Computed values

| Crystal | Space group | System | Functional | Electron POP scattering rate at 600 K (undoped crystal) [per ps] | Seebeck coefficient calculated with AMSET at 600 K and an electron concentration of 10¹⁹ cm⁻³ [μV/K] |
|---|---|---|---|---|---|
| Sn₂Na₂Rb₂Sb₂BrCl | R3m, #160 | temperature: 600, bands: hse06, carriers: electrons, doping: 19 | AMSET without the carriers' screening of phonons (r²SCAN's bands fitted to HSE06's, with spin-orbit coupling) | 153.6 | -446 |
| ZnSb₂ | Pna2₁, #33 | temperature: 600, bands: hse06, carriers: electrons, doping: 19 | AMSET without the carriers' screening of phonons (r²SCAN's bands fitted to HSE06's, with spin-orbit coupling) | 13.5 | -382 |
| Ga₄Na₃CsSb₁₆ | Pm, #6 | temperature: 600, bands: hse06, carriers: electrons, doping: 19 | AMSET without the carriers' screening of phonons (r²SCAN's bands fitted to HSE06's, with spin-orbit coupling) | 77.8 | -413 |